We ran r2SCAN+SOC on Nb$_{2}$Rh$_{4}$ZnHg [Cmmm, #65] (remark: doubtful: it includes the strain energy of another functional's geometry) and found that its energy of mixing ΔE$_{mix}$ (reference states: NbRh$_{2}$Zn and NbRh$_{2}$Hg, both in space group I4/mmm) is 12.54 meV/atom.